First-principles data

When the reaction HI* → H* + I* on Ni/Si-terminated NiSi(111) precovered with 6.0 I per nm² (1.16 nm² cell) is calculated with rev-vdW-DF2, the I-H distance in the transition state (breaking bond) is 2.11 Å, the magnitude of the transition state's imaginary frequency (rigid slab) is 423 cm-1, the net Bader charge on the adsorbate in the transition state is -0.40 e and the zero-point correction to the forward barrier is -0.04 eV.